DFT results

At the DFT-HSE06 level, the rhombohedral LaNiO3(11-20) surface (film thickness 10.8 Å) shows an electron work function of 5.88 eV.

At the MVS level, a (100)-oriented surface of lanthanum platinum borocarbide (LaPt2B2C) (I4/mmm) (film thickness 9.6 Å) shows an electron work function of 4.01 eV.

According to DFT-r2SCAN, a (0001)-oriented surface of Au2In3 intermetallic (P63/mmc) (film thickness 13.2 Å) has an electron work function of 3.83 eV.

According to HSEsol, a (001)-oriented surface of zirconium titanium carbide (Zr2Ti2C3) (C2/m) (film thickness 15.8 Å) has an electron work function of 3.41 eV.

According to DFT (LDA), the (110) surface of NbVRu2 (P4/mmm) (4.1 Å film) has an electron work function of 4.41 eV.

At the DFT (LDA) level, a (001)-oriented surface of Nb2Mo intermetallic (I4/mmm) (film thickness 4.9 Å) shows an electron work function of 3.34 eV.

At the DFT-r2SCAN level, a (110)-oriented surface of Sc4Rh3Cu intermetallic (P4/mmm) (film thickness 4.5 Å) shows an electron work function of 3.63 eV.

According to DFT-r2SCAN, the ordered Hf0.5Ti0.5Ag(110) surface (P4mm) (film thickness 7.1 Å) has an electron work function of 4.27 eV.

At the DFT (LDA) level, a (001)-oriented surface of yttrium aluminum selenide (Y3AlSe2) (Immm) (film thickness 12.7 Å) shows an electron work function of 3.09 eV.

According to vdW-DF3-opt2, the (110) surface of Sr2Rh3Sb4 (Fmmm) (10.3 Å film) has an electron work function of 3.95 eV.

According to DFT-r2SCAN, the (11-20) surface of Co2Pt2Ni3 (R3m) (5.2 Å film) has an electron work function of 4.65 eV.

According to DFT-PBEsol, the (10-10) surface of Cu2FeAlO4 (P-3m1) (4.9 Å film) (remark: doubtful: the run may have ended in a false, metastable or unconverged electronic or spin state) has an electron work function of 4.66 eV.

At the DFT (LDA) level, a 2D sheet of As2CV2 (R-3m) (N = 2 layers) shows an electron work function of 5.33 eV.

According to DFT-r2SCAN, a (101)-oriented surface of CaY4Pt5 intermetallic (P4/mmm) (film thickness 6.8 Å) has an electron work function of 3.59 eV.

According to r2SCAN+SOC, the (11-20) surface of Nb2VWC3 (R3m) (4.6 Å film) has an electron work function of 3.83 eV.

According to vdW-DF-C09, the (110) surface of LiNbIrAl (F-43m) (6.5 Å film) has an electron work function of 3.42 eV.